rocksalt TbSb by HSE06 hybrid DFT => undoped Seebeck coefficient with scattering by density of states (300 K) -1 μV/K, undoped Seebeck coefficient with scattering by density of states (600 K) -3 μV/K, undoped Seebeck coefficient with scattering by density of states (900 K) -4 μV/K
CuBe$_2$GaS$_4$ (I$\bar{4}$2m) by r2SCAN meta-GGA => largest longitudinal e 0.12 C/m², largest longitudinal d 0.9 pC/N, largest shear d 2.0 pC/N, size of hydrostatic d 0.0 pC/N, largest longitudinal g 12.0 mV m/N, largest thickness coupling k2 0.1 %
BiIn$_2$Te$_4$ (P4/nnc), T = 600 K by r²SCAN+rVV10 => cubic forces at classical thermal displacements percent of harmonic 28, four phonon percent of heat carrying phonons scattering 18, tunnelling percent of conductivity 14
fluorite-type PtIn$_2$, T = 300 K by r2SCAN meta-GGA => median free path (heat carriers) 31 nm, median speed (heat carriers) 1.6 km/s, median lifetime (heat carriers) 15 ps
Nd$_3$NiGaS$_7$ (P6$_3$) by r2SCAN meta-GGA => rms displacement along one axis at 298 K (Nd) 0.092 Å, rms displacement along one axis at 298 K (Ni) 0.095 Å, rms displacement along one axis at 298 K (Ga) 0.091 Å, rms displacement along one axis at 298 K (S) 0.093 Å
Cu$_2$BeSiS$_4$ (I$\bar{4}$2m) by r2SCAN meta-GGA => largest shear thickness coupling k2 0.3 %, largest clamped film e31f 0.11 C/m², largest harvesting figure 0.2 GPa
Ag$_3$ZrF$_7$ (Cm), n-type carriers by HSE06 with spin–orbit coupling => Seebeck coefficient at 600 K (doping 1e+18 per cm³) -538 μV/K, Seebeck coefficient at 600 K (doping 1e+19 per cm³) -341 μV/K, Seebeck coefficient at 600 K (doping 1e+20 per cm³) -158 μV/K, Seebeck coefficient at 600 K (doping 1e+21 per cm³) -44 μV/K
Rb$_4$CaBr$_6$ (R$\bar{3}$c) by r²SCAN+rVV10 and r²SCAN => electron Frohlich coupling 3.36, electron polaron binding 61 meV, electron polaron mass 0.77 m_e, mean longitudinal polar phonon 17 meV
AgBS$_2$ (I$\bar{4}$2d) by r2SCAN meta-GGA => volume 16.1 Å³ per atom
YBO$_3$ (P$\bar{1}$) by r2SCAN meta-GGA => vibrational free energy (50 K) 95 meV/atom, vibrational free energy (100 K) 94 meV/atom, vibrational free energy (200 K) 87 meV/atom, vibrational free energy (298 K) 73 meV/atom, vibrational free energy (600 K) 1 meV/atom, vibrational free energy (1000 K) -145 meV/atom
Sr$_2$ZnSbP (Cmc2$_1$) by r²SCAN and r²SCAN+rVV10 => static permittivity 15.7
TmPtSb (F-43m), at 600 K by r2SCAN meta-GGA => frequency below which heat is carried in 100 nm grains (50%) 66 cm-1, frequency below which heat is carried in 100 nm grains (90%) 131 cm-1
CdSnSbAs (I2$_1$2$_1$2$_1$), n-type carriers by HSE06 with spin–orbit coupling => Seebeck coefficient at 300 K (doping 1e+18 per cm³) -76 μV/K, Seebeck coefficient at 300 K (doping 1e+19 per cm³) -36 μV/K
Na$_4$UMo$_4$O$_{16}$ (I4$_1$/a) by r²SCAN+U => rms displacement at 298 K (Na, c) 0.118 Å, rms displacement at 298 K (Na, perpendicular to c) 0.130 Å, rms displacement at 298 K (U, c) 0.085 Å, rms displacement at 298 K (U, perpendicular to c) 0.078 Å, rms displacement at 298 K (Mo, c) 0.095 Å, rms displacement at 298 K (Mo, perpendicular to c) 0.089 Å
ZnVO3 (Cmcm) by PBEsol+U => electronic permittivity 4.09, ionic permittivity 4.34, refractive index 2.02, birefringence 0.097, reflectance below the gap 0.114, electronic polarisability 8.41 Å³ per formula unit
NaAlP2S6 (Fdd2), holes by HSE06 with spin–orbit coupling => Seebeck coefficient at 600 K (doping 1e+18 per cm³) 781 μV/K, Seebeck coefficient at 600 K (doping 1e+19 per cm³) 583 μV/K, Seebeck coefficient at 600 K (doping 1e+20 per cm³) 384 μV/K, Seebeck coefficient at 600 K (doping 1e+21 per cm³) 178 μV/K
C$_2$H$_{14}$CuF$_8$N$_2$O$_4$V$_2$ (P$\bar{1}$) by r²SCAN+U+rVV10 => energy above hull 83 meV/atom, density 2.58 g/cm³
beta-CaAlF$_5$, T = 300 K by r2SCAN meta-GGA => frequency below which heat is carried (50%) 80 cm-1, frequency below which heat is carried (90%) 422 cm-1
InF3 (R-3c) by r2SCAN meta-GGA => highest polar longitudinal frequency 603 cm-1
Nb2C (P-3m1) by r2SCAN meta-GGA => rms displacement along one axis at 0 K (Nb) 0.031 Å, rms displacement along one axis at 0 K (C) 0.051 Å
Bi(SO$_3$)F (P2$_1$/m), n-type carriers by r²SCAN with spin–orbit coupling => Seebeck coefficient at 300 K (doping 1e+18 per cm³) -587 μV/K, Seebeck coefficient at 300 K (doping 1e+19 per cm³) -389 μV/K, Seebeck coefficient at 300 K (doping 1e+20 per cm³) -196 μV/K, Seebeck coefficient at 300 K (doping 1e+21 per cm³) -65 μV/K
BaAu$_2$SiS$_4$ (I222) by r²SCAN+rVV10 and r²SCAN => strongest infrared line 478 cm-1, strongest infrared line's intensity 712 km/mol, total infrared intensity 2099 km/mol, highest polar longitudinal frequency 520 cm-1
Ba$_3$Fe$_3$NbSi$_2$O$_{14}$ (P321) by r²SCAN+U => vibrational free energy (50 K) 69 meV/atom, vibrational free energy (100 K) 67 meV/atom, vibrational free energy (200 K) 56 meV/atom, vibrational free energy (298 K) 38 meV/atom, vibrational free energy (600 K) -54 meV/atom, vibrational free energy (1000 K) -231 meV/atom
YPtIn (P$\bar{6}$2m) by r2SCAN meta-GGA => volume 21.7 Å³ per atom
Ni$_3$VO$_4$(AsO$_4$) (C2/m) by r²SCAN+U => rms displacement along one axis at 298 K (Ni) 0.067 Å, rms displacement along one axis at 298 K (V) 0.060 Å, rms displacement along one axis at 298 K (As) 0.058 Å, rms displacement along one axis at 298 K (O) 0.076 Å
C$_6$H$_{15}$NO$_8$ (P2$_1$), n-type carriers by r²SCAN with spin–orbit coupling (remark: The electrons are so heavy that they may hop rather than move in bands, which the calculation assumes) => Seebeck coefficient at 600 K (doping 1e+18 per cm³) -754 μV/K, Seebeck coefficient at 600 K (doping 1e+19 per cm³) -555 μV/K, Seebeck coefficient at 600 K (doping 1e+20 per cm³) -356 μV/K, Seebeck coefficient at 600 K (doping 1e+21 per cm³) -150 μV/K
Sr$_3$Cr$_2$O$_6$ (I4/mmm), T = 300 K by r²SCAN+U => frequency below which heat is carried (50%) 78 cm-1, frequency below which heat is carried (90%) 348 cm-1
Ba2InTiS5 (Cmc21), at 600 K by r²SCAN+rVV10 => lattice thermal conductivity 0.85 W/(m K), isotopically pure lattice thermal conductivity 0.85 W/(m K), lattice thermal conductivity in 100 nm grains 0.72 W/(m K), lattice thermal diffusivity 0.53 mm²/s, isochoric heat capacity 1.62 MJ/(m³ K), heat capacity weighted anharmonic linewidth percent of frequency 7.0
Al$_4$CON$_2$ (I$\bar{4}$2m) by r2SCAN meta-GGA => static permittivity 9.2
CoCr$_2$Se$_3$S (Cm), T = 600 K by r2SCAN meta-GGA => lattice thermal conductivity within one 100 nm grain (a) 1.1 W/(m K), lattice thermal conductivity within one 100 nm grain (b) 1.9 W/(m K), lattice thermal conductivity within one 100 nm grain (c) 1.5 W/(m K)
AgGaOS (P2$_1$/c), n-type carriers by r²SCAN with spin–orbit coupling => Seebeck coefficient at 300 K (doping 1e+18 per cm³) -349 μV/K, Seebeck coefficient at 300 K (doping 1e+19 per cm³) -164 μV/K, Seebeck coefficient at 300 K (doping 1e+20 per cm³) -46 μV/K
BaW2TeO9 (P21) by r2SCAN meta-GGA => mean on site force constant (Ba) 70 N/m, mean on site force constant (W) 796 N/m, mean on site force constant (Te) 410 N/m, mean on site force constant (O) 257 N/m